Computed values

splitting of chemisorbed Mo(CH2CHCH) into a molybdenum adatom and adsorbed CH2CHCH on Mo(110) / optB88-vdW//rev-vdW-DF2 (remark: this method puts whole depositions too far uphill) / reaction energy at infinite separation of the adsorbed species -0.29 eV
amorphous HfO2 with 6.7 OH per nm², reaction [I]* + Hf(NMe2)4 → NMe2* + [I]Hf(NMe2)3 (Hf(NMe2)4 = tetrakis(dimethylamido)hafnium) at a full inhibitor layer of iodoethane (bound by EtI → C2H5* + I*; 1.7 per nm²), 1.19 nm² cell / HSE06-D3(BJ)//r2SCAN+rVV10 (remark: not checked against measurements; one patch of a glass that a learned potential made; other bonds change too) / net reaction energy with reactants and products at infinite separation -0.68 eV
splitting of SiIOCH3* into CH3O* and SiI* on the TaSi2(10-12) surface with silicon as the outermost layer / RPBE//rev-vdW-DF2 (remark: not checked against measurements; a pose with a barely broken bond is lower) / reaction energy at infinite separation of the adsorbed species -0.59 eV
the reaction CH3C(O)CHC(O)CHO* → CH3C(O)CHC(O)CO* + H* on Cu(111) / optB88-vdW//rev-vdW-DF2 (remark: not checked against measurements) / reaction energy at infinite separation of the adsorbed species 0.48 eV
adsorbate-free MgO(100), etch step *MgF + HF(g) → *MgF-F + H (on 1 O) (HF splitting its H-F bond; once the site has reacted with 1 HF), simulation cell of 1.41 nm² / RPBE//r2SCAN+rVV10 (remark: not checked against measurements; other bonds change too; the product isn't quite the equation's) / reaction energy from separated reactants to product -0.45 eV
the reaction SiBr4* → SiBr3* + Br* on Si-terminated NbSi2(10-12) / rev-vdW-DF2 (remark: not checked against measurements) / reaction energy at infinite separation of the adsorbed species -1.55 eV
NH2/OH/NH-terminated a-Si2N2O (1.7, 3.4 and 3.4 groups/nm², respectively), etch step (*NH)(*O)SiF2 + HF(g) + HF(g) → (*O)SiF3···*NH2 + HF(g) (HF adding across the Si-N back bond, with a second HF as the proton's relay; once the site has reacted with 1 HF), on the Si atom with Si–F (1.58, 1.60 Å), Si–O (1.62 Å) and Si–N (1.68 Å) bonds in the starting structure, 1.18 nm² per cell / RPBE//r2SCAN+rVV10 (remark: not checked against measurements; its edge-sharing tetrahedra may be unusually reactive; one patch of a glass that a learned potential made; one site of one small amorphous model; the surface is metastable, as it has a lower form) / reaction energy ΔEr (free reactants → free products) 0.19 eV / energy of the adsorbed products relative to the separated reactants -0.09 eV / energy required to desorb the volatile reaction product 0.28 eV
decomposition of surface-bound Rh(cyclo-CCHCHCHCH) to adsorbed Rh and adsorbed cyclo-CCHCHCHCH on rhodium (111) / optB88-vdW//rev-vdW-DF2 (remark: this method puts whole depositions too far uphill) / reaction energy at infinite separation of the adsorbed species 0.81 eV
the reaction Mo(N(CH3)2)* → Mo(CH3NCH2)* + H* on Si-terminated tetragonal MoSi2(112) / r2SCAN+rVV10//rev-vdW-DF2 (remark: this method puts whole depositions too far uphill) / reaction energy at infinite separation of the adsorbed species -0.24 eV
SiHF2* dissociation to SiF2* + H* on Si-terminated RhSi(011), a MnP-type structure indexed with b < a < c / RPBE//rev-vdW-DF2 (remark: not checked against measurements) / reaction energy at infinite separation of the adsorbed species -0.22 eV
surface reaction Al(CH3)2* + TiCl4* → Al(CH3)2Cl* + TiCl3* on the Al-terminated γ-TiAl(110) surface / rev-vdW-DF2 (remark: this method puts whole depositions too far uphill) / reaction energy at infinite separation of the adsorbed species 0.09 eV
the reaction CH3CHO* + O* → CH3CO* + OH* on W(110) / r2SCAN+rVV10//rev-vdW-DF2 (remark: not checked against measurements) / reaction energy at infinite separation of the adsorbed species 0.63 eV